DFT results

[MACE-MPA-0 (machine-learned potential)] HfO6SnZr in P3m1: formation energy from the elements = -2.90 eV per atom
[MACE-MPA-0 (machine-learned potential)] InAuCuSn in P3m1: B0 = 70 GPa
[MACE-MPA-0 (machine-learned potential)] B2 TiZn in Pm-3m, started as Pmma: formation energy from the elements = -0.19 eV per atom
[mBJ] TiSiO4 in Cmmm: electron band mass = 1.09 mₑ
[rigid-ion Morse (force field)] Ruddlesden-Popper O4SnSr2 in I4/mmm, -1.2% biaxial strain parallel to (100): strain energy = 3.334 meV/atom, mean biaxial stress (tension positive) = -3.036 GPa
[PET-OMat-S (machine-learned potential)] Co3Ti in I4/mmm: formation energy from the elements = -0.20 eV per atom
[PET-OMat-S (machine-learned potential)] BaCsSb4 in Pm, +0.5% biaxial strain parallel to (100): atomic volume = 41.6 Å3/atom
[PET-OMat-S (machine-learned potential)] Pt3Zn3Sn2 in P-6m2, -1.5% biaxial strain in the (0001) plane: strain energy = 2.315 meV/atom, mean biaxial stress (tension positive) = -1.384 GPa